DFT results

According to PBE0@PBE, a 2D slab of MoO3 (isotropic in-plane strain of +3%) has a calculated band gap of 4.39 eV.
According to WC, MoCrNi2 (P4/mmm) (+2.4% biaxial strain in the (001) plane) (remark: doubtful) has a calculated band gap of 0.00 eV.